Calculated properties

Crystal; Space group; Case; Method; Remark; Result
amorphous Ga-Zn mixed oxide with a molar Ga-to-Zn ratio of 1:5; -; "O atom (bonded to 4 Zn; 3.81 Å from the defect) at an O vacancy with one H 2.3 Å away (charge -1; as H on metal; the missing O was bonded to 2 Ga and 1 Zn; the metals nearest to the vacant site are Ga at 1.6 Å, Ga at 1.8 Å, Zn at 2.5 Å, Zn at 2.9 Å and Zn at 3.3 Å)"; HSE06 on r2SCAN geometries; "such values missed their lab check; a learned potential made the glass; metals trap two of the electrons, and in HSE06 such forms are almost never as stable as charge +1"; ¹⁷O quadrupolar coupling constant C_Q -1.67 MHz
bare TiN(100); -; ordered monolayer of the alkyne C8H6 (R-C≡CH → RCC* + ½ H2, R = phenyl), 4.48 molecules per nm², 2 per cell; rev-vdW-DF2; "this kind of calculation missed its lab check; such tilts were far too large"; mean polar angle of the tail axes w.r.t. the surface normal 30 degrees
ZrO2:(Sc,Mo) in the polar Pca2₁ phase, on 12.5% and 6.25% of cation sites respectively; -; fully relaxed, single Zr26Sc4Mo2O64 SQS; HSE; not checked against measurements; "lattice parameter a 5.304 Å; b-axis lattice parameter 5.048 Å; lattice constant c 5.079 Å"
cubic GaP; -; Os_Ga defect, charge 0, spin 1/2, about C3v symmetry, nucleus: P with 4 Ga at 2.36 Å, 5.88 Å from the atom with the most spin, mean of 3 alike; HSE; the isotropic part lacks core polarization; "isotropic hfcc a(³¹P) 43.0 MHz; ³¹P anisotropic hyperfine coupling constant b (A∥ = a + 2b) 3.38 MHz"
surface step NH3* + O* → NH2* + OH* on the Al/Cu-terminated (101) surface of θ-CuAl2; -; -; RPBE//rev-vdW-DF2; not checked against measurements; energy change of the surface reaction, each species adsorbed on its own 0.10 eV
near-interface oxygen vacancy in the Al2O3/In-terminated InP(001) stack; -; 0.7 Å into the amorphous Al2O3 from interface 2, the lower cation-terminated (001) face of InP against Al2O3, at a site bonded to 2 Al + 1 In; HSE; "one site in one model; a lower structure may be missing; this method missed its lab check"; "thermodynamic charge-state transition energy (+2/0) from the valence band top of InP 0.22 eV; E_CBM(InP) − ε(+2/0) 1.10 eV; trap energy ET − EV for the +2/0 transition, with respect to the a-Al2O3 valence band 1.56 eV; (+2/0) charge transition level below the CBM of amorphous Al2O3 3.87 eV"
amorphous Ga-Zn oxide (Ga:Zn = 2:1); -; Zn atom (bonded to 4 O at 1.91 to 2.05 Å), defect-free, quenched sample 8; r²SCAN; "such values missed their lab check; a learned potential made the glass; the sign means little, as η is near 1"; "⁶⁷Zn quadrupole coupling constant (C_Q) -20.0 MHz; asymmetry ηQ of the quadrupole coupling tensor 0.91"
m-HfO2; -; Nb_Hf–Zr_Hf complex, charge -1, spin 1, about C1 symmetry, nucleus: Nb with 7 O at 2.11 to 2.28 Å, part of the defect and with the most spin; DD-PBE0 on HSE06 geometries; -; net spin within the atom's Voronoi cell 1.475 electrons
a-InGaZnO (In:Ga:Zn = 5:1:6); -; "O atom (bonded to 1 In and 2 Zn; 3.62 Å from the defect) at an O vacancy holding two H (charge +2; as one H on metal and a hydroxyl; the missing O was bonded to 1 In and 2 Zn; nearest metals Zn at 1.9 Å, Zn at 2.0 Å, In at 2.2 Å, Zn at 2.7 Å and Zn at 3.1 Å)"; r²SCAN; "not checked against measurements; a learned potential made the glass; without the cell's charged background, about 0.2 eV higher per unit of positive charge; with the core hole its sign may differ"; "O 1s XPS binding energy shift (initial-state approximation) referenced to the mean of all O sites in the defect-free film -0.58 eV; initial-state ΔBE(O 1s) vs. the same atom without the defect -0.26 eV"
GaN(10-10), with one NH2 on each top Ga and one H on each top N; -; band of the N-H stretch of weakly hydrogen-bonded NH bonded to three Ga (one mode per cell) at the reacting site after the step N-H* + HfCl4 → N-HfCl3* + HCl, 1.0 nm² cell; GGA-PBEsol; the product may have lower forms; mean length of the bonds involved in the stretch 1.038 Å
monoclinic O2Zr; #14; La_Zr–Ti_Zr complex, lowest-energy configuration for each charge state; r²SCAN; not checked against measurements; "Ω_rel for q = -2 with EF at the valence-band maximum 13.5 Å3; defect relaxation volume in charge state -2 at EF = E_CBM 13.3 Å3"
m-ZrO2 (space group P21/c) with substitutional Y at 12.5% and Si at 6.25% of cation sites plus charge-compensating vacancies at 3.12% of O sites; -; fully relaxed, single Zr26Y4Si2O62 SQS; LDA; "not checked against measurements; the monoclinic phase is strongly distorted"; average high-frequency dielectric constant ε∞ 4.93
α-Al2O3; -; Na_Al defect, charge -1, spin 1/2, about C1 symmetry, nucleus: Al with 6 O at 1.86 to 1.97 Å, 2.92 Å from the atom with the most spin; DD-PBE0 on HSE06 geometries; the isotropic part lacks core polarization; "²⁷Al Fermi contact coupling A_iso -6.43 MHz; ²⁷Al dipolar hyperfine coupling b (A∥ = a_iso + 2b) 0.70 MHz"
tetragonal IrO2; #136; Mg_Ir defect; RPBE on r2SCAN geometries; not checked against measurements; Mg impurity formation energy, referenced to bulk Mg and bulk Ir -4.15 eV
the reaction Ir(cyclo[CCHCHCHCH])(C2H4)2* → Ir(C2H4)2* + cyclo[CCHCHCHCH]* on Ir(111); -; -; harmonic transition-state theory on RPBE//rev-vdW-DF2; "an adsorbate's ring lies on the surface, and has nearly left its metal; the saddle has no imaginary mode on a rigid slab; the saddle is mainly another motion than the bond's breaking"; "log10(k1/s⁻¹), forward step, T = 200 °C 6.7; log10(k1/s⁻¹), forward step, T = 300 °C 8.0; log10(k1/s⁻¹), forward step, T = 400 °C 8.9"
O vacancy with added 2 H near the interface of SiO2 on Si0.5Ge0.5(001) strained to Si; -; 0.3 Å deep in Si0.5Ge0.5, measured from interface 1; HSE; one site in one model; "net magnetic moment (spin only) in charge state +1 1 μ_B; largest Hirshfeld atomic magnetic moment, on Si, in charge state +1 0.45 μ_B"
rutile O2Sn; #136; Cd_Sn defect, total magnetization (μB): 2 for q = 0, 1 for q = -1; DD-r2SCAN; such values missed their lab check; "Franck–Condon relaxation energy in charge state 0 after a vertical transition from charge state -1 0.61 eV; electron–phonon coupling strength (Huang–Rhys factor) in charge state 0, from the geometry of charge state -1 12; effective vibrational energy ħΩ of the charge 0 state along the 0/-1 configuration coordinate 39 meV; Franck–Condon relaxation energy in charge state -1 after a vertical transition from charge state 0 0.64 eV; electron–phonon coupling strength (Huang–Rhys factor) in charge state -1, from the geometry of charge state 0 12; effective vibrational energy ħΩ of the charge -1 state along the 0/-1 configuration coordinate 42 meV"
first transition state for In–P bond cleavage in In(OH)2(H2O)-PH2 (InP cluster model) by H2SO4 in water; -; "3 further explicit waters, etchant at 1 mol/L, its parts already together, a path on which the metal first binds the new group; at this point: H transfer"; ωB97M-V/SMD//B3LYP-D4; -; "In–P(leaving group) Wiberg bond index 0.73; IAO-derived charge of the indium center 1.43 e; q_IAO(leaving P) -0.01 e"
the second intermediate in the aqueous cleavage of the Ge-O bond of Ge(OH)2F-OSiH3 (a cluster model of SiGe's oxide) by OH⁻; -; "3 further explicit waters, etchant at 1 mol/L, associative path; at this point: adduct"; ωB97M-V/SMD//B3LYP-D4; -; "Ge–O(leaving group) Wiberg bond index 0.68; IAO-derived charge of the germanium center 1.76 e; q_IAO(leaving O) -0.99 e"
SiBr4 adsorbed on Si(111)-(1×1)-H with monolayer H termination of the top Si atoms; -; non-dissociative adsorption, θ = 0.87 nm⁻²; r2SCAN+rVV10; -; "shortest adsorbate-surface Br(ads)···H(surf) contact (non-bonded) 3.20 Å; largest change in Br-Si bond length on adsorption 0.002 Å"
amorphous-phase Ru65Nb35; -; prepared by melt quenching, static atoms; r2SCAN + Kubo-Greenwood on PBEsol geometries; "this method missed its lab check on glasses; a learned potential made the glass"; residual resistivity ρ0 121 uOhm cm
adsorbed Pt monomer on Rh(111) stretched biaxially by 3%; -; -; GGA-PBEsol; -; "nearest Rh neighbor distance at the minimum-energy binding site 2.49 Å; vertical distance above the outermost atom of the clean surface, at the minimum-energy site 1.78 Å; Bader charge at the most stable site -0.23 e; unsigned Hirshfeld spin moment of the adatom in its ground-state adsorption site 0.00 μ_B; E_hcp − E_fcc -0.002 eV"
first transition state in the aqueous cleavage of the Si-C bond of Si(OH)2F-CH3 (a cluster model of a low-k organosilicate) by F⁻ with NH4⁺; -; "3 further explicit waters, etchant at 1 mol/L, its parts already together, associative path; at this point: Si-F forms"; B3LYP-D4/C-PCM; -; "Si(central)–C(leaving) bond length 1.858 Å; modulus of the imaginary frequency ωi 146 cm^-1; length of the partially formed Si-F bond 2.266 Å; entering group–reaction centre–leaving group angle 84 degrees"
HfO4Zr; #7; Al_Zr–Sc_Hf complex, polar orthorhombic phase, Hf and Zr in alternate (001) planes, charge -1, spin 1/2, about C1 symmetry, nucleus: Hf with 7 O at 2.02 to 2.28 Å, 3.22 Å from the atom with the most spin; DD-PBE0 on HSE06 geometries; "this charge is never the stable one; the isotropic part lacks core polarization"; "isotropic component of the ¹⁷⁷Hf hyperfine tensor -2.23 MHz; axial part (A∥ − A_iso)/2 of the ¹⁷⁷Hf hyperfine tensor 0.06 MHz"
transition state in the aqueous cleavage of the Ge-H bond of Ge(GeH3)3-H (a cluster model of germanium) by HF with H3O⁺; -; "3 further explicit waters, etchant at 1 mol/L, its parts already together, direct path with no adduct; at this point: Ge-F forms, Ge-H breaks and 3 H transfers"; ωB97M-V/SMD//B3LYP-D4; -; "Ge–H(leaving group) Wiberg bond index 0.36; IAO-derived charge of the germanium center 0.23 e; q_IAO(leaving H) -0.09 e; Wiberg index of the developing Ge···F bond 0.15"
intermediate of the gas-phase silylation Ni(CH2CHCH2)Cp + Si2Cl6 → Ni(SiCl3)Cp + SiCl3CH2CHCH2; -; S = 0, its only reacting bonds being the original Ni–C and the newly formed Ni–Si; r2SCAN-D4//ωB97X-D3(BJ); not checked against measurements; enthalpy at 298 K with respect to the infinitely separated reactants -37.8 kJ mol⁻¹
the reaction Ru(dmpd)2* + O* → Ru(dmpd)* + CH3C(CH2)CHC(CH3)CH2O* on Ru(0001); -; dmpd: 2,4-dimethylpentadienyl; harmonic transition-state theory on RPBE//rev-vdW-DF2; "the path may rise further; only an estimate, as no saddle converged"; "log10 of the site-normalized forward rate constant in s⁻¹ at unit coverages, 200 °C 4.8; log10 of the site-normalized forward rate constant in s⁻¹ at unit coverages, 300 °C 5.9; log10 of the site-normalized forward rate constant in s⁻¹ at unit coverages, 400 °C 6.7; log10 kb (s⁻¹ per site, unit coverages) at 300 °C -2.1"
triclinic Ge4SSe3; #2; Si_Ge defect, ordered alloy, 2i site, 1 S + 2 Se nearest neighbours at a mean 2.53 Å, under the growth conditions most favourable to the defect, Δμ_Si = -1.06 eV, Δμ_Ge = 0 eV; r2SCAN+rVV10 with HSE06 band edges; not checked against measurements; "ΔEf(q = 0) with the Fermi energy at the VBM 1.49 eV; defect formation energy E^f for a mid-gap Fermi level 1.49 eV"
t-Hf0.5Zr0.5O2 (P42/nmc); -; epitaxially strained to the (011) plane of the polar phase at -2% biaxial strain, in its own lowest-energy orientation, single Hf16Zr16O64 SQS; HSE06 on r2SCAN+rVV10 geometries; the same calculation in r2SCAN+rVV10 missed its lab check; relative energy with respect to the ferroelectric Pca2_1 film 36.8 meV per formula unit
bare Al(111); -; reaction H2O → OH* + H* (dissociative adsorption), 1.10 nm² cell; r2SCAN+rVV10; not checked against measurements; "ΔE_ads before reaction (negative if bound) -0.42 eV; ΔE_rxn from the separated reactants to the product -0.61 eV; reaction energy for the lowest-energy site found, from separated reactants to product -0.98 eV"
an O vacancy in amorphous In-Ga-Mg oxide (In:Ga:Mg = 1:1:1); -; -; r²SCAN; "a learned potential made the glass; probably too shallow; leaves out levels buried in the valence band"; inter-site standard deviation of the occupied defect-state Kohn-Sham eigenvalue, charge 0 0.37 eV
antiparallel bilayer of H-WTe2 on SnS2 sliding from AbC AcA to AbC BaB stacking; -; site letters run upward, cations lowercase and anions uppercase, layers constrained to equal in-plane lattice constants; r2SCAN+rVV10; "not checked against measurements; rough, as the gap is nearly or fully closed"; peak interlayer shear stress (out of AbC AcA stacking) 544 MPa